Computed values

crystal & space group & system & functional & remark & electron band mass [mₑ] \\
\hline
Ga$_2$SiSe & Aem2, orthorhombic & - & r2SCAN-L & - & 0.08 \\
Ta2SnO6 & C2/c & -4.5% biaxial strain in the (010) plane & GGA-PBEsol & doubtful & 1.45 \\